At the ωB97M-V//ωB97X-D3(BJ) level, the gas-phase ion-pair formation e⁻ + MnF3 → MnF2⁺ + F⁻ + e⁻ (remark: not checked against measurements) shows a thermochemical threshold energy at 0 K of 10.94 eV.
At the r2SCAN-D4//ωB97X-D3(BJ) level, the gas-phase dissociative ionization e⁻ + TaCl4(OiPr) → TaCl3(OiPr)⁺ + Cl + 2 e⁻ (remark: not checked against measurements) shows a thermochemical threshold energy at 0 K of 10.17 eV.
According to PBE0-D3(BJ)//ωB97X-D3(BJ), the SO<sub>2</sub>Br + Br⁻ channel of DEA to gaseous SO<sub>2</sub>Br<sub>2</sub> (remark: not checked against measurements) has a thermochemical threshold energy at 0 K of -1.40 eV.
At the B2GP-PLYP-D3(BJ)//ωB97X-D3(BJ) level, the gas-phase dissociative ionization e⁻ + CoOI2 → CoOI + I⁺ + 2 e⁻ (remark: not checked against measurements; includes a large, rough spin-orbit shift; a ground state's spin is unsure) shows a thermochemical threshold energy at 0 K of 10.95 eV.
According to PBE0-D3(BJ)//ωB97X-D3(BJ), the gas-phase ion-pair formation e⁻ + CoCp(CNMe) → CoCp⁺ + CNMe⁻ (as loosely held pieces) + e⁻ (CNMe: methyl isocyanide) (remark: not checked against measurements) has a thermochemical threshold energy at 0 K of 9.08 eV.
According to r2SCAN-D4//ωB97X-D3(BJ), the HCHO + H⁻ channel of DEA to gaseous OCH<sub>3</sub> (parent molecule: methoxy radical) (remark: not checked against measurements) has a thermochemical threshold energy at 0 K of 0.45 eV.
According to ωB97M-V//ωB97X-D3(BJ), the reaction ZrCl(OH)<sub>3</sub>(g) + e⁻ → Zr(OH)<sub>3</sub>⁺(g) + Cl⁻(g) + e⁻ (remark: not checked against measurements) has a thermochemical threshold energy at 0 K of 7.89 eV.
According to r2SCAN-D4//ωB97X-D3(BJ), the gas-phase ion-pair formation e⁻ + Ru(CO)4(NCMe) → Ru(CO)4⁻ + MeCN⁺ + e⁻ (NCMe: acetonitrile) (remark: not checked against measurements) has a thermochemical threshold energy at 0 K of 10.50 eV.
At the PBE0-D3(BJ)//ωB97X-D3(BJ) level, the ZrCl + Br⁻ channel of DEA to gaseous ZrClBr (remark: not checked against measurements; a ground state's spin is unsure) shows a thermochemical threshold energy at 0 K of 1.36 eV.
At the ωB97M-V//ωB97X-D3(BJ) level, the gas-phase DEA reaction SiI<sub>2</sub> + e⁻ → SiI⁻ + I (remark: not checked against measurements) shows a thermochemical threshold energy at 0 K of 1.40 eV.
According to ωB97M-V//ωB97X-D3(BJ), dissociative electron ionisation of an isolated HfF molecule into Hf⁺, neutral F and 2 outgoing electrons (remark: not checked against measurements; includes a large, rough spin-orbit shift; spin-contaminated; an atom's spin-orbit lowering may be too small) has a thermochemical threshold energy at 0 K of 13.32 eV.
According to r2SCAN-D4//ωB97X-D3(BJ), the gas-phase DEA channel BF<sub>3</sub>(thf) + e⁻ → BF<sub>3</sub>⁻ + THF (thf: tetrahydrofuran) (remark: not checked against measurements) has a thermochemical threshold energy at 0 K of 1.12 eV.
At the ωB97M-V//ωB97X-D3(BJ) level, the dipolar dissociation (DD) channel e + Co(O)H<sub>2</sub> → O⁻ + [CoH<sub>2</sub>]⁺ + e (gas phase, rearranged cation) (remark: not checked against measurements; unsure, as CCSD(T) disagrees; the double hybrid and the other functionals disagree; a species has a lower, rearranged form; the neutral has a lower form) shows a thermochemical threshold energy at 0 K of 8.54 eV.
According to B2GP-PLYP-D3(BJ)//ωB97X-D3(BJ), the gas-phase dissociative ionization e⁻ + CH2(SiH3)2 → CH2SiH3⁺ (rearranged) + SiH3 + 2 e⁻ (parent molecule: 1,3-disilapropane) (remark: not checked against measurements) has a thermochemical threshold energy at 0 K of 10.58 eV.
According to r2SCAN-D4//ωB97X-D3(BJ), the reaction SbHBr<sub>2</sub>(g) + e⁻ → SbHBr⁺(g) + Br⁻(g) + e⁻ (remark: not checked against measurements) has a thermochemical threshold energy at 0 K of 7.85 eV.
According to r2SCAN-D4//ωB97X-D3(BJ), the gas-phase ion-pair process e⁻ + Ti(SH)<sub>2</sub> → Ti(SH)⁺ + SH⁻ + e⁻ (remark: not checked against measurements) has a thermochemical threshold energy at 0 K of 8.32 eV.
According to B2GP-PLYP-D3(BJ)//ωB97X-D3(BJ), the gas-phase dissociative ionization e⁻ + SnMeCl3 → SnCl3 + CH3⁺ + 2 e⁻ (remark: not checked against measurements) has a thermochemical threshold energy at 0 K of 12.63 eV.
According to r2SCAN-D4//ωB97X-D3(BJ), the gas-phase dissociative electron attachment e⁻ + AlCl3(NHMe2) → AlCl3⁻ + HNMe2 (remark: not checked against measurements) has a thermochemical threshold energy at 0 K of 0.38 eV.
According to B2GP-PLYP-D3(BJ)//ωB97X-D3(BJ), e + TiCl(OH)<sub>3</sub> → OH + TiCl(OH)<sub>2</sub>+ + 2e (dissociative ionization, gas phase) (remark: not checked against measurements) has a thermochemical threshold energy at 0 K of 12.34 eV.
At the CCSD(T)//ωB97X-D3(BJ) level, the gas-phase DEA reaction InHCl + e⁻ → InH⁻ + Cl (remark: not checked against measurements) shows a thermochemical threshold energy at 0 K of 2.32 eV.
At the r2SCAN-D4//ωB97X-D3(BJ) level, the gas-phase ion-pair formation e⁻ + ZnMe(NHtBu) → ZnMe⁻ + NHtBu⁺ (rearranged) + e⁻ (remark: not checked against measurements) shows a thermochemical threshold energy at 0 K of 7.49 eV.
At the CCSD(T)//ωB97X-D3(BJ) level, the gas-phase dissociative electron attachment e⁻ + CoCl2(NH3) → CoCl2⁻ + NH3 (remark: not checked against measurements) shows a thermochemical threshold energy at 0 K of -1.35 eV.
At the ωB97M-V//ωB97X-D3(BJ) level, dissociative electron attachment to gas-phase AlCl(NiPr<sub>2</sub>) forming NiPr<sub>2</sub>⁻ and AlCl (remark: not checked against measurements) shows a thermochemical threshold energy at 0 K of 0.91 eV.
According to r2SCAN-D4//ωB97X-D3(BJ), the gas-phase dissociative electron attachment e⁻ + As(tBu)Cl2 → As(tBu)Cl + Cl⁻ (remark: not checked against measurements) has a thermochemical threshold energy at 0 K of -0.22 eV.